First-principles data

Task: estimate the B3LYP-D4/C-PCM with 12 explicit outer waters result for the [Fe(NH₂O)(H₂O)₅]2+ cation in aqueous media (octahedral, sextet, ligand bound by 1 O on N; ligand, in any protonation state: hydroxylamine) (remark: a ligand is largely a radical, so the oxidation state is only formal).
Answer: mean bond length from Fe to the ligand's O on N 2.126 Å, average iron–water bond length 2.155 Å, number of hydrogen bonds donated to outer-sphere water molecules 10 and count of accepted hydrogen bonds from outer-sphere water 4

Task: estimate the B3LYP-D4/C-PCM result for the transition state in the aqueous oxidation of the Ge-Si bond of Ge(SiH3)3-SiH3 (a cluster model of SiGe) by H2O2 (3 further explicit waters, etchant at 1 mol/L, one-step oxidation; at this point: Ge-O forms, Si-O forms, Ge-Si breaks, O-O breaks and 3 H transfers).
Answer: Ge–Si distance to the leaving group 2.716 Å, magnitude of the imaginary frequency ν‡ 55 cm^-1, Ge-O distance (forming bond) 2.820 Å and forming bond–leaving group bond angle 37 °

Task: estimate the ωB97M-V//ωB97X-D3(BJ) result for the reaction SbCl₂Br(g) + e⁻ → SbClBr⁺(g) + Cl⁻(g) + e⁻ (remark: not checked against measurements).
Answer: thermodynamic threshold (T = 0 K) 7.95 eV

Task: estimate the r2SCAN+rVV10 result for the reaction O-H* + Mo(NtBu)2(NMe2)2 → O-Mo(NtBu)(NHtBu)(NMe2)2* (addition across a double bond) on SiO₂(101) surface (α-cristobalite) bearing 4.9 OH/nm² as single silanols (surface supercell of 1.63 nm²).
Answer: Bader charge on the reacting O atom in the transition state -1.54 e, Bader charge on the reacting H atom in the transition state 0.57 e, Bader charge on the reacting Mo atom in the transition state 2.31 e and Bader charge on the reacting N atom in the transition state -1.21 e

Task: estimate the binary-encounter-Bethe (BEB) theory on Hartree-Fock orbitals with an ωB97M-V threshold result for gaseous AlH(nPr) (name: hydrido(propyl)aluminium) (remark: not checked against measurements).
Answer: total electron impact ionisation cross-section at 8 eV 0.252 Å², total electron impact ionisation cross-section at 10 eV 0.746 Å², total electron impact ionisation cross-section at 12 eV 1.35 Å², total electron impact ionisation cross-section at 15 eV 2.68 Å², total electron impact ionisation cross-section at 20 eV 5.50 Å² and total electron impact ionisation cross-section at 30 eV 9.23 Å²

Q: What does LAK on r2SCAN geometries give for an O atom (bonded to 2 In, 1 Ga and 1 Zn; 3.15 Å from the defect) at interstitial H (charge -1; as a hydroxyl; nearest metals Zn at 2.2 Å, In at 2.5 Å, In at 2.7 Å, Ga at 3.3 Å and Ga at 3.3 Å) in amorphous In-Ga-Zn-O (In:Ga:Zn = 3:1:2) (remark: such values missed their lab check; a learned potential made the glass; the structure isn't a minimum in HSE06; it may ionize in a larger cell; metals trap two of the electrons, and in HSE06 such forms are almost never as stable as charge +1; includes a lasting rearrangement of the glass)?
A: The ¹⁷O quadrupole coupling C_Q (eQV_zz/h) is -1.63 MHz.

Q: What does ωB97M-V/C-PCM//B3LYP-D4 with no outer waters give for the aqueous equilibrium [CeF2(H2O)6]²⁺ + F⁻ ⇌ [CeF3(H2O)5]⁺ + H2O (remark: the same calculation in ωB97M-V/SMD missed its lab check)?
A: The log K for binding at 25 °C is 27.2.

Q: What does B2GP-PLYP-D3(BJ)//ωB97X-D3(BJ) give for gaseous Mn(allyl)⁺ (sextet, cation of: (allyl)manganese) (remark: the quartet is spin-contaminated, so the true gap may differ much)?
A: The electronic spin-state splitting E_quartet − E_sextet is 0.69 eV.

Task: estimate the HSE06 on r2SCAN geometries result for an O atom (neighbours Ga at 1.95 Å (which has 4 O), Zn at 2.05 Å (4 O), Ga at 2.14 Å (3 O), Ga at 2.19 Å (5 O); 2.92 Å from the defect) at an O vacancy (charge 0; the missing O was bonded to 2 Ga and 1 Zn; nearest metals Ga at 1.5 Å, Ga at 1.8 Å, Ga at 3.2 Å, Zn at 3.3 Å and Zn at 3.4 Å) in amorphous In-Ga-Zn-O (In:Ga:Zn = 1:1:2) (remark: such values missed their lab check; a learned potential made the glass; includes a lasting rearrangement of the glass; the sign means little, as η is near 1).
Answer: ¹⁷O quadrupole coupling C_Q (eQV_zz/h) -1.73 MHz and asymmetry ηQ of the quadrupole coupling tensor 0.89

Q: What does B2GP-PLYP-D3(BJ)//ωB97X-D3(BJ) give for the gas-phase ion-pair formation e⁻ + InH2(NH2) → InH2⁺ + NH2⁻ + e⁻ (remark: not checked against measurements)?
A: The thermodynamic threshold (T = 0 K) is 9.28 eV.

Q: What does PBE0-D3(BJ)//ωB97X-D3(BJ) give for the reaction NiOI(g) + e⁻ → NiO⁺(g) + I⁻(g) + e⁻ (remark: not checked against measurements)?
A: The thermodynamic threshold (T = 0 K) is 8.60 eV.

Q: What does LAK ΔSCF on r2SCAN geometries give for a Zn atom (with a share of the trapped electrons; neighbours O at 1.91 and 1.97 Å; nearest metal In at 2.61 Å; 3.76 Å from the defect) at interstitial H (charge -1; as a hydroxyl; nearest metals Zn at 2.4 Å, Zn at 2.4 Å, Zn at 2.6 Å, Ga at 2.7 Å and Ga at 2.8 Å) in amorphous In-Ga-Zn-O (In:Ga:Zn = 1:3:6) (remark: not checked against measurements; a learned potential made the glass; metals trap two of the electrons, and in HSE06 such forms are almost never as stable as charge +1; includes a lasting rearrangement of the glass; without the cell's charged background, about 0.2 eV higher per unit of positive charge)?
A: The ΔEB(Zn 2p) with respect to the pristine-film Zn average is 0.29 eV.

Task: estimate the HSE06 (partly with r2SCAN force constants) + T-matrix and Boltzmann transport result for Sb(Be) in wurtzite BeO (charge state +1, free-carrier scattering neglected, defect concentration 1 × 10²⁰ cm⁻³, directionally averaged) (remark: the same calculation in r2SCAN missed its lab check on dopants that give free carriers; the defect's scattering is probably a little low).
Answer: phonon thermal conductivity kph at room temperature for a Casimir length of 20 nm 39.8 W m⁻¹ K⁻¹, phonon thermal conductivity kph at room temperature for a Casimir length of 100 nm 75.8 W m⁻¹ K⁻¹ and phonon thermal conductivity kph at room temperature for a Casimir length of 1000 nm 102 W m⁻¹ K⁻¹

Task: estimate the PBEsol on HSE06 geometries result for Wᵢ in α-Al₂O₃ (R-3c, rhombohedral) (charge +1, spin 1/2, about Ci symmetry, nucleus: Al with 6 O at 1.83 to 1.98 Å, 3.68 Å from the atom with the most spin, mean of 2 alike) (remark: the sign means little, as η is near 1).
Answer: ²⁷Al quadrupolar coupling constant -2.83 MHz

Task: estimate the PBEsol on HSE06 geometries result for interstitial vanadium (V, which isn't a vacancy) in diamond cubic Si (Fd-3m) (charge +1, spin 2, about D2d symmetry, nucleus: Si with 4 Si at 2.35 to 2.36 Å, 5.95 Å from the atom with the most spin, mean of 8 alike) (remark: the ground state is unsure; not a gapped ground state in this method).
Answer: spin-up minus spin-down electron count in the atom's Voronoi cell 0.013 electrons

Task: estimate the ωB97X-D3(BJ) result for gaseous CI (name: iodomethylidyne radical).
Answer: carbon–iodine distance 2.013 Å

Q: What does HSE06 on r2SCAN geometries give for an O atom (bonded to 3 In; 3.26 Å from the defect) at an O vacancy (charge 0; the missing O was bonded to 3 In; nearest metals In at 1.5 Å, In at 1.9 Å, In at 2.6 Å, In at 3.0 Å and In at 3.5 Å) in amorphous In-Ga-Zn-O (In:Ga:Zn = 10:1:1) (remark: such values missed their lab check; a learned potential made the glass)?
A: The ¹⁷O quadrupole coupling C_Q (eQV_zz/h) is 5.68 MHz.

Q: What does transition-state theory with Eckart tunneling on ωB97M-V//ωB97X-D3(BJ) give for gas-phase NH₃ activation by MoI₄ through oxidative addition to yield MoH(NH₂)I₄ (remark: this method missed its lab check on rates; needs a change of spin, so may be far slower; may be far slower at low pressure)?
A: The decadic logarithm of the infinite-pressure rate coefficient in cm³ s⁻¹ molecule⁻¹ for the singlet route at 100 °C is -37.4, the decadic logarithm of the infinite-pressure rate coefficient in cm³ s⁻¹ molecule⁻¹ for the singlet route at 200 °C is -32.4, the decadic logarithm of the infinite-pressure rate coefficient in cm³ s⁻¹ molecule⁻¹ for the singlet route at 300 °C is -29.0 and the decadic logarithm of the infinite-pressure rate coefficient in cm³ s⁻¹ molecule⁻¹ for the singlet route at 400 °C is -26.6.

Task: estimate the harmonic transition-state theory on r2SCAN+rVV10//rev-vdW-DF2 result for the reaction AlHI2* → AlI2* + H* on Al/Co-terminated CoAl(110) (remark: the same calculation in rev-vdW-DF2 missed its lab check on barriers; an adsorbate has partly split; only an estimate, as no saddle converged; the slab's lower magnetic state isn't used).
Answer: decadic logarithm of the forward rate coefficient in s⁻¹ at 200 °C 7.8, decadic logarithm of the forward rate coefficient in s⁻¹ at 300 °C 8.6 and decadic logarithm of the forward rate coefficient in s⁻¹ at 400 °C 9.2

Q: What does ωB97M-V//ωB97X-D3(BJ) give for the gas-phase dissociation SbHBr → SbBr + H (remark: not checked against measurements)?
A: The BDE(0 K) is 2.51 eV.

Q: What does r2SCAN+rVV10 give for a freestanding (100)-oriented ZrO₂ thin film 6 cation layers thick, cut from the ferroelectric orthorhombic Pca2_1 phase (polar axis along c, each face with 2 extra O in peroxide form per 26 Å² surface cell) (remark: not checked against measurements)?
A: The cation layer 1–2 spacing (surface layer = 1, avg. of both sides) is 2.642 Å, the cation layer 2–3 spacing (surface layer = 1, avg. of both sides) is 2.654 Å and the cation layer 3–4 spacing (surface layer = 1, avg. of both sides) is 2.650 Å.

Task: estimate the DD-PBE0 on HSE06 geometries result for La on Zr's site in HfZrO4 (Pc) (polar orthorhombic phase, Hf and Zr in alternate (001) planes, charge 0, spin 1/2, about C1 symmetry, nucleus: Zr with 7 O at 2.02 to 2.28 Å, 2.12 Å from the atom with the most spin) (remark: a lower, rearranged state exists; the isotropic part lacks core polarization).
Answer: ⁹¹Zr dipolar hyperfine term T (A∥ = a_iso + 2T) -0.83 MHz

Q: What does HSE06 ΔSCF on r2SCAN geometries give for an In atom (neighbours O at 2.12, 2.14, 2.15 and 2.15 Å; H at 1.81 Å; nearest metal In at 3.17 Å; 1.81 Å from the defect) at interstitial H (charge -1; as H on metal; nearest metals In at 1.8 Å, In at 2.0 Å, In at 2.4 Å, In at 3.2 Å and In at 3.6 Å) in amorphous In-Ga-Zn-O (In:Ga:Zn = 4:1:1) (remark: not checked against measurements; a learned potential made the glass; the structure isn't a minimum in HSE06; usually not the lowest form at this charge; includes a lasting rearrangement of the glass; without the cell's charged background, about 0.2 eV higher per unit of positive charge)?
A: The ΔEB(In 3d) with respect to the pristine-film In average is 0.18 eV.

Q: What does DFT (r2SCAN) give for Mo on Hf's site in HfO2 (Pca21) (remark: the spin is unsure)?
A: The number of unpaired electrons in the -4 charge state is 0.0, the on-site magnetic moment of Mo in the +1 charge state, integrated over the PAW sphere is 0.86 μ_B, the on-site magnetic moment of Mo in the 0 charge state, integrated over the PAW sphere is 1.70 μ_B, the on-site magnetic moment of Mo in the -1 charge state, integrated over the PAW sphere is 2.52 μ_B, the on-site magnetic moment of Mo in the -2 charge state, integrated over the PAW sphere is 1.82 μ_B and the on-site magnetic moment of Mo in the -3 charge state, integrated over the PAW sphere is 0.98 μ_B.

Q: What does HSE06 on r2SCAN geometries give for a Zn atom (neighbours O at 2.01, 2.04, 2.05, 2.06 and 2.12 Å; nearest metal Ga at 2.93 Å; 5.01 Å from the defect) at an O vacancy (charge +1; the missing O was bonded to 2 Ga and 1 Zn; nearest metals Ga at 1.8 Å, Zn at 2.0 Å, Ga at 2.7 Å, Ga at 3.2 Å and Ga at 3.7 Å) in amorphous oxide of Ga and Zn in the atomic ratio 5:1 (remark: not checked against measurements; a learned potential made the glass; the isotropic part lacks core polarization; this form is never the stable one in HSE06)?
A: The ⁶⁷Zn isotropic hyperfine parameter A_iso is 10.1 MHz, the principal ⁶⁷Zn HFCC (smallest in magnitude) is 9.6 MHz, the principal value of A(⁶⁷Zn) with the second-largest magnitude is 9.7 MHz and the ⁶⁷Zn hyperfine tensor eigenvalue of greatest magnitude is 10.9 MHz.

Task: estimate the LAK on r2SCAN geometries result for an In atom (bonded to 5 O at 2.10 to 2.20 Å) in amorphous InGaZnO4 (cooled at 3 K/ps) (defect-free, quenched sample 5) (remark: such values missed their lab check, which had only other elements; a learned potential made the glass).
Answer: ¹¹⁵In C_Q -129 MHz

Task: estimate the PBE0-D3(BJ) result for the gas-phase reaction Te(tBu)Cl → TeCl + tBu.
Answer: Te-C bond length to the leaving ligand in the reactant 2.180 Å, total WMBO to the leaving ligand 0.89, k_rel (relaxed force constant) of the bond undergoing dissociation 168 N/m, total Bader charge of the departing ligand in the reactant complex -0.10 e and bond snapping energy (electronic, unrelaxed fragments) 253 kJ mol⁻¹

Task: estimate the DD-RSH-CAM result for F(Ge) in GeSi₃ (P-4m2, tetragonal) (ordered alloy) (remark: unreliable, as a larger cell changes the relaxation energy greatly; this method missed its lab check on levels).
Answer: ⟨ħω⟩ (e⁻ capture, initial q = +1) 30 meV

Q: What does PBE0-D3(BJ)//ωB97X-D3(BJ) give for the gas-phase dissociative electron attachment e⁻ + TiCl3(OtBu) → TiCl3⁻ + OtBu (remark: not checked against measurements)?
A: The thermodynamic threshold (T = 0 K) is 2.06 eV.

Q: What does DFT-PBEsol give for diffusion of the Al vacancy along the coincidence interface of RhAl(110) with O-terminated α-quartz SiO2(0001) (10:6 surface unit cells, twist angle 0°, in-plane strain in SiO₂ of 0.9% and -1.1%) (remark: the same calculation in r2SCAN missed its lab check; an idealized interface; metastable, as the host can rebuild around the defect)?
A: The migration barrier along [001] is 1.48 eV, the migration barrier along [1-10] is 2.14 eV, the excess migration barrier over bulk for the easiest direction is -0.67 eV and the migration barrier in the easiest direction minus the bulk's, plus the segregation energy is 0.47 eV.

Task: estimate the scalar-relativistic CCSD(T) result for a free pair of neutral beryllium and cesium atoms (lowest state found, E(AB) − E(A) − E(B)) (remark: not checked against measurements).
Answer: pair interaction energy at an interatomic distance of 0.4 Å 908.3 eV, pair interaction energy at an interatomic distance of 0.45 Å 682.3 eV, pair interaction energy at an interatomic distance of 0.5 Å 521.0 eV, pair interaction energy at an interatomic distance of 0.6 Å 312.4 eV, pair interaction energy at an interatomic distance of 0.7 Å 195.0 eV and pair interaction energy at an interatomic distance of 0.8 Å 128.1 eV

Task: estimate the r2SCAN-D4//ωB97X-D3(BJ) result for gas-phase SnCl₃I fragmenting into SnCl₃ and atomic iodine (remark: not checked against measurements).
Answer: BDE(0 K) 2.33 eV